Simulation summary

When Co₂Ni₂GaHg₃ (space group Fmmm) is calculated with MACE-MPA-0 (machine-learned potential), the Voigt–Reuss–Hill shear modulus is 32.77 GPa, the VRH-averaged elastic modulus E is 90.31 GPa, the highest zone-center phonon frequency of the computed cell is 200.8 cm⁻¹, the ν_VRH is 0.378, the polycrystalline P-wave velocity is 3.656 km/s and the transverse elastic wave velocity in the polycrystal is 1.619 km/s. We ran PBEsol+D3(BJ) on InGa4P4Sb (space group R3m) (remark: doubtful: it includes the strain energy of another functional's geometry) and found that its formation energy per atom is -0.2 eV atom⁻¹.